Calculated properties

Task: estimate the HSE06 result for intermetallic MgPtPdAl (F-43m).
Answer: formation enthalpy -1.0 eV per atom

Q: What does PBEsol give for K2NaSb (F-43m)?
A: The bulk modulus K is 17 GPa.

Q: What does HSE06 give for LuRbO2 (lutetium rubidium oxide) (R-3m)?
A: The calculated band gap Eg is 2.0 eV.

Q: What does r²SCAN give for Zn3Cd2S2Te3 (R3m) (under biaxial strain of +2.4% in the (0001) plane, other dimensions fixed) (remark: without LO-TO splitting)?
A: The highest-frequency Γ mode without LO–TO splitting is 301 cm^-1.

Q: What does r²SCAN give for Cd5ZnTe2S2Se2 (Cm)?
A: The formation enthalpy is -0.7 eV per atom.

Task: estimate the r²SCAN result for B2NP (Pmc2_1) ((001) in-plane biaxial strain of +2.4%).
Answer: ΔE vs. the undeformed cell 18.36 meV atom⁻¹ and mean biaxial stress (tension positive) 13.76 GPa

Task: estimate the MS1 result for intermetallic YCoIn5 (P4/mmm).
Answer: cell volume per atom 22 Å³ per atom

Q: What does bond-order (force field) give for ordered Cd0.4Zn0.6Te (I-4m2) ([100]–[001] shear strain: +1.2%) (remark: without LO-TO splitting)?
A: The highest-frequency Γ mode without LO–TO splitting is 237 cm^-1.

Q: What does PBEsol give for MgZn2O3 (I4/mmm) (+0.75% biaxial strain in the (001) plane)?
A: The cell volume per atom is 10 Å³ per atom.

Task: estimate the r²SCAN result for Mg3Pb4S7 (R-3m).
Answer: unit-cell edge length a 3.961 Å, unit-cell edge length c 70.07 Å, mass per unit volume 5.892 g/cm^3, average distance from each atom to its closest neighbor 2.809 Å, minimum first-shell distance around Mg 2.673 Å and longest Mg–neighbour distance in the first coordination sphere 2.709 Å

Q: What does PBEsol give for intermetallic AgZn2 (P-3m1) (remark: without LO-TO splitting)?
A: The highest-frequency Γ mode without LO–TO splitting is 189 cm^-1.

Task: estimate the PBEsol+DMFT result for intermetallic Ti3WAl2 (P4/mmm).
Answer: largest paramagnetic-state d-shell local moment at long times 0.255 μ_B, largest instantaneous d-electron local moment 1.674 μ_B and QP mass enhancement 1.182